{"compound": "VFeBr6", "system": "isolated sheet", "method": "DFT (r2SCAN)", "largest on-site spin moment [Bohr magnetons]": 3.846}